Calculated properties

When a Zn atom (bonded to 4 O; 2.56 Å from the defect) at an O vacancy holding one H (charge +1; as H on metal; the missing O was bonded to 2 Ga and 1 Zn; nearest metals Zn at 2.0 Å, Ga at 2.5 Å, Ga at 3.3 Å, In at 3.6 Å and In at 3.7 Å) in low-density amorphous InGaZnO$_{4}$ (4.75 g/cm³) is calculated with r2SCAN meta-GGA (remark: such values missed their lab check; a learned potential made the glass; includes a lasting rearrangement of the glass), the QCC C_Q for Zn-67 is 29.7 MHz and the asymmetry parameter of the nuclear quadrupole interaction is 0.73.